DFT results

gas-phase reaction Zr(MeCp)F3 → Zr(MeCp)F2 + F / a collision-limit estimate on ωB97M(2)//PBE0-D3(BJ) (remark: not checked against measurements) / log10 k∞ (s⁻¹), upper bound, 200 °C -51.5 / log10 k∞ (s⁻¹), upper bound, 300 °C -39.6 / log10 k∞ (s⁻¹), upper bound, 400 °C -31.1
the gas-phase reaction Ag(OEt) → Ag + OEt / a collision-limit estimate on ωB97M(2)//PBE0-D3(BJ) (remark: not checked against measurements) / log10 k∞ (s⁻¹), upper bound, 200 °C -3.7 / log10 k∞ (s⁻¹), upper bound, 300 °C -0.2 / log10 k∞ (s⁻¹), upper bound, 400 °C 2.3
gas-phase reaction PH2(tBu) → PH(tBu) + H / a collision-limit estimate on ωB97M-V//PBE0-D3(BJ) (remark: not checked against measurements) / log10 k∞ (s⁻¹), upper bound, 200 °C -21.2 / log10 k∞ (s⁻¹), upper bound, 300 °C -14.5 / log10 k∞ (s⁻¹), upper bound, 400 °C -9.8
gas-phase reaction AsMe2(vinyl) → AsMe2 + vinyl / a collision-limit estimate on ωB97M-V//PBE0-D3(BJ) (remark: not checked against measurements) / log10 k∞ (s⁻¹), upper bound, 200 °C -14.5 / log10 k∞ (s⁻¹), upper bound, 300 °C -8.6 / log10 k∞ (s⁻¹), upper bound, 400 °C -4.5
gas-phase reaction TaCl4(Me-amd) → TaCl4 + Me-amd, Me-amd: N,N'-dimethylacetamidinato / a collision-limit estimate on PBE0-D3(BJ) (remark: not checked against measurements) / log10 k∞ (s⁻¹), upper bound, 200 °C -21.5 / log10 k∞ (s⁻¹), upper bound, 300 °C -14.3 / log10 k∞ (s⁻¹), upper bound, 400 °C -9.2
gas-phase reaction OsO4 → OsO3 + O / a collision-limit estimate on ωB97M(2)//PBE0-D3(BJ) (remark: not checked against measurements) / log10 k∞ (s⁻¹), upper bound, 200 °C -29.9 / log10 k∞ (s⁻¹), upper bound, 300 °C -21.5 / log10 k∞ (s⁻¹), upper bound, 400 °C -15.7
gas-phase reaction Lu(NMe2)3 → Lu(NMe2)2 + NMe2 / a collision-limit estimate on ωB97M(2)//PBE0-D3(BJ) (remark: not checked against measurements) / log10 k∞ (s⁻¹), upper bound, 200 °C -16.8 / log10 k∞ (s⁻¹), upper bound, 300 °C -10.5 / log10 k∞ (s⁻¹), upper bound, 400 °C -6.0
gas-phase reaction Ru(C6H6)(cod) → Ru(C6H6) + cod, cod: 1,5-cyclooctadiene / a collision-limit estimate on ωB97M(2)//PBE0-D3(BJ) (remark: not checked against measurements) / log10 k∞ (s⁻¹), upper bound, 200 °C -23.9 / log10 k∞ (s⁻¹), upper bound, 300 °C -16.1 / log10 k∞ (s⁻¹), upper bound, 400 °C -10.7
the gas-phase reaction ZnCl(Me-amd) → Zn(Me-amd) + Cl, Me-amd: N,N'-dimethylacetamidinato / a collision-limit estimate on CCSD(T)//PBE0-D3(BJ) (remark: not checked against measurements) / log10 k∞ (s⁻¹), upper bound, 200 °C -33.6 / log10 k∞ (s⁻¹), upper bound, 300 °C -24.7 / log10 k∞ (s⁻¹), upper bound, 400 °C -18.5
gas-phase reaction Sn(dmp)2 → Sn(dmp) + dmp, dmp: 3-dimethylaminopropyl / a collision-limit estimate on CCSD(T)//PBE0-D3(BJ) (remark: not checked against measurements) / log10 k∞ (s⁻¹), upper bound, 200 °C -8.0 / log10 k∞ (s⁻¹), upper bound, 300 °C -2.8 / log10 k∞ (s⁻¹), upper bound, 400 °C 0.8
gas-phase reaction [SrI2]2 → 2 SrI2 / a collision-limit estimate on ωB97M-V//PBE0-D3(BJ) (remark: not checked against measurements) / log10 k∞ (s⁻¹), upper bound, 200 °C -4.6 / log10 k∞ (s⁻¹), upper bound, 300 °C -0.5 / log10 k∞ (s⁻¹), upper bound, 400 °C 2.4
gas-phase reaction Ga(mmp)3 → Ga(mmp)2 + mmp, mmp: 1-methoxy-2-methyl-2-propoxo / a collision-limit estimate on ωB97M(2)//PBE0-D3(BJ) (remark: not checked against measurements) / log10 k∞ (s⁻¹), upper bound, 200 °C -23.8 / log10 k∞ (s⁻¹), upper bound, 300 °C -15.8 / log10 k∞ (s⁻¹), upper bound, 400 °C -10.2